Computed values

LDA predicts that a (10-10)-oriented VZrN2 surface in R-3m (5.4 Å film) has a work function Φ of 3.59 eV.
PBE+D3 gives a (110)-oriented beta-PbLi surface in Pm-3m (9.9 Å film) a work function Φ of 3.55 eV.
PBE predicts that a (100)-oriented Ti4O5 surface in I4/m (13.3 Å film) has a work function Φ of 2.61 eV.
PBE gives the (110) surface of BaSrPt2Sb6 in Amm2 (5.3 Å film) (remark: doubtful) a work function Φ of 3.58 eV.
PBEsol gives a (0001)-oriented PbTi3 surface in P6_3/mmc (9.5 Å film) a work function Φ of 4.31 eV.
LDA gives a (10-11)-oriented B6P surface in R-3m (9.5 Å film) a work function Φ of 6.01 eV.
PBEsol predicts that a slab cut parallel to the (111) plane of Co (about 10 Å thick, with Fe for the outermost Co) has a work function Φ of 5.23 eV.
PBEsol predicts that the (0001) surface of covellite CuS in P63/mmc (13.7 Å film) has a work function Φ of 3.84 eV.
r2SCAN gives a slab cut parallel to the (100) plane of CuAl (about 9 Å thick, with Ni for the outermost Al) a work function Φ of 4.53 eV.
PBEsol predicts that a (11-20)-oriented NbZrCN surface in R3m (8.0 Å film) has a work function Φ of 3.27 eV.
PBEsol gives a (001)-oriented Al12Mo surface in Im-3 (11.3 Å film) a work function Φ of 4.10 eV.
PBE gives a (010)-oriented WTi surface in Cmmm (9.0 Å film) a work function Φ of 4.18 eV.